compound; symmetry; system; theory; remark; result
InGaZnO4; P2/m; N on O's site next to a vacancy of Zn, Ga and Zn ordered in rows, charge -2, spin 1/2, on the O site with 2 Ga and 2 Zn at a mean 2.03 Å, about Cs symmetry, nucleus: N with 2 Ga at 1.90 Å and 1 Zn at 1.95 Å, part of the defect and with the most spin; HSE06; -; "isotropic ¹⁴N hyperfine coupling a 35.0 MHz; axial ¹⁴N hyperfine coupling b (A∥ = a + 2b) 41.6 MHz; quadrupole coupling eQVzz/h of ¹⁴N 4.22 MHz; field-gradient asymmetry η 0.27; net spin on the atom (in its Voronoi cell) 0.908 electrons; net s spin on the atom (in its PAW sphere) 0.024 electrons"
the gas-phase dissociation CF2Cl2 → CF2Cl + Cl; -; -; r²SCAN-D4//ωB97X-D3(BJ); not checked against measurements; bond dissociation energy at 0 K 3.32 eV
the reaction CHCHCHCHCH* + O* → CHCHCCHCH* + OH* on Mo(110); -; -; r²SCAN+rVV10//rev-vdW-DF2; not checked against measurements; reaction energy (each species adsorbed separately) 0.64 eV
OH-terminated α-cristobalite SiO2(101) with 4.9 single Si-OH groups per nm²; -; "band of the skeletal bend at Zr bonded to three Cl and two O (mixed with the torsion of OH bonded to Si; Hf-O stretch of OH bonded to Hf and Zr; one mode per cell) at the reacting site after the step Hf-O-H* + ZrCl4 → Hf-O-ZrCl3* + HCl (earlier: HfCl4 binds at O-H and loses Cl as HCl, then H2O replaces the grafted group's Cl with OH, releasing HCl (three times)), supercell cross-section 1.6 nm²"; rev-vdW-DF2; "not checked against measurements; the product may have lower forms"; infrared intensity (per cell, field normal to the surface) 1.6 km/mol
Ru(tmm)(CO) adsorbed on Ru/Si-terminated CsCl-type RuSi(110); -; tmm: trimethylenemethane; r²SCAN+rVV10//rev-vdW-DF2; the same calculation in rev-vdW-DF2 missed its lab check; formation energy (against Ru(s), CH4(g), H2O(g) and H2(g)) 5.64 eV
4H-CSi; -; H interstitial (H_i), polytype 4H, defect charge +1, defect conc. 1E20/cm3, temp. 300 K, RTA, excl. free-carrier scattering; PBEsol (partly with r²SCAN force constants) + T-matrix and Boltzmann transport; "the same calculation in r2SCAN missed its lab check on dopants that give free carriers; the defect's scattering is probably a little low; rough, as an atom is too loosely held to be harmonic; rough, as it relaxed to another structure than r2SCAN's; that move may be an artifact of one k-point; rough, as its distortion may be an artifact of one k-point"; "phonon frequency (below which 50% of the heat is carried) 3.8 THz; phonon mean free path (below which 50% of the heat is carried) 1100 nm"
SiH3SiH adsorbed on Si-terminated HfSi(210) (axes b < c < a); -; -; RPBE//rev-vdW-DF2; "the same calculation in rev-vdW-DF2 missed its lab check; an adsorbate has partly split"; formation energy (against SiH4(g) and H2(g)) -0.45 eV
the gas-phase dissociation GaBr → Ga + Br; -; -; ωB97M-V//ωB97X-D3(BJ); not checked against measurements; bond dissociation energy at 0 K 4.08 eV
amorphous In-Ga-Zn oxide (In:Ga:Zn = 3:1:1); -; "Ga atom (neighbours O at 1.87, 1.91 and 1.96 Å; nearest metal Ga at 2.89 Å; 1.64 Å from the defect) with the most spin in its sphere at an O vacancy holding one H (charge 0; as H on metal; the missing O was bonded to 3 In and 1 Ga; nearest metals Ga at 1.6 Å, In at 2.3 Å, In at 2.5 Å, In at 3.6 Å and Ga at 3.8 Å)"; LAK on r²SCAN geometries; "not checked against measurements; a learned potential made the glass; it may ionize in a larger cell; the isotropic part lacks core polarization; this form is never the stable one in HSE06"; "isotropic ⁶⁹Ga hyperfine coupling 3641 MHz; principal ⁶⁹Ga hyperfine value (smallest in size) 3579 MHz; principal ⁶⁹Ga hyperfine value (middle in size) 3581 MHz; principal ⁶⁹Ga hyperfine value (largest in size) 3764 MHz"
thermal-mode ALD of Mo3Si, step 1 MoO2Br2, step 2 Si3H8, on the Si-terminated Mo3Si(110) growth surface; -; doses: 10 Pa for 2 s then 100 Pa for 10 s, with 5 s purges; a mean-field microkinetic model on r²SCAN+rVV10//rev-vdW-DF2 (worse than guessing on published processes); "this model missed its lab check; some by-products' volatility is assumed; saturation is unsure, as dense layers rebuild the surface; no growth of Mo3Si, with solid SiO2 favoured; that may be false, as this functional puts deposition too far uphill; not yet steady"; "net Mo growth per cycle (100 °C) 0.0054 atoms/nm²; net Si growth per cycle (100 °C) 0.011 atoms/nm²"
bulk GaAs (F-43m) in which 1.56% of the arsenic sites are occupied by sulfur (impurity density 3.4×10²⁰ cm⁻³); -; regularly spaced neutral dopants, constrained to the pristine r2SCAN cell, no SO coupling; LAK on r²SCAN geometries; "not checked against measurements; the Fermi level is uncertain; the sampled k-points may miss some valleys"; Fermi level above the conduction band edge 0.570 eV
a-Ta2O5 (4.7 OH/nm²); -; reaction O-H* + Si(nPr)(OMe)3 → O-Si(nPr)(OMe)2* + MeOH (Si(nPr)(OMe)3 = trimethoxy(propyl)silane), simulation cell cross-section 1.27 nm²; optB88-vdW//r²SCAN+rVV10; "r2SCAN+rVV10 missed its lab check on barriers; one patch of a glass that a learned potential made; the saddle may be that of another motion; the slab has a lower form"; "activation barrier (from the adsorbed state) 1.14 eV; transition-state energy (relative to the separated reactants) -0.57 eV"